Computed values

We ran transition-state theory on optB88-vdW//r²SCAN+rVV10 on the reaction O-[C6H15Si]* + Hf(NMe2)4 → O-Hf(NMe2)3* + [C6H15Si]NMe2 (Hf(NMe2)4 = tetrakis(dimethylamido)hafnium) at a full inhibitor layer of butyl(dimethylamino)dimethylsilane (bound by SiMe2(nBu)(NMe2) + H* → SiC6H15* + C2H7N; 2.5 per nm²), less one molecule per cell, on amorphous HfO2 with 6.7 OH/nm² (at a gas pressure of 10 Pa, in a 1.19 nm² simulation cell) (remark: not checked against measurements; from a constrained structure, not a true saddle; one patch of a glass that a learned potential made; other bonds change too; with estimated vibrations) and found that its log10 of net reaction events per site per second at 150 °C, disregarding competing reactions is -20.2, its log10 of net reaction events per site per second at 250 °C, disregarding competing reactions is -17.6 and its log10 of net reaction events per site per second at 350 °C, disregarding competing reactions is -15.9.